First-principles data

According to DFT-HSE06, the (001) cubic AuSnSb surface (space group P213, No. 198) (10.0 Å film) has a workfunction of 4.43 eV.
At the optB88-vdW level, trigonal PtSeTe (space group P3m1, No. 156) shows a density of states within about 0.4 eV of the Fermi energy of 0.351 states/eV per atom.